First-principles data

[HSE06] α-aluminium oxide [R-3c, rhombohedral], Mg_Al defect, ground-state structure at each charge state q (remark: the supercell may bias an open shell's anisotropy; not checked against measurements): slope of the formation energy with tensile biaxial strain in the (001) plane (charge +1, Fermi level at the valence band top) = -114 meV/%, slope of the formation energy with tensile strain under uniaxial stress along [100] (charge +1, Fermi level at the valence band top, minimum over orientations) = -50 meV/%, slope of the formation energy with tensile strain under uniaxial stress along [100] (charge +1, Fermi level at the valence band top, maximum over orientations) = -21 meV/%
[r2SCAN] baddeleyite-type hafnium dioxide, Ni_Hf defect, ground-state structure at each charge state q (remark: the spin is unsure; the supercell may bias an open shell's anisotropy; not checked against measurements): slope of the formation energy with tensile biaxial strain in the (001) plane (charge 0) = 111 meV/%, slope of the formation energy with tensile strain under uniaxial stress along [100] (charge 0) = -7 meV/%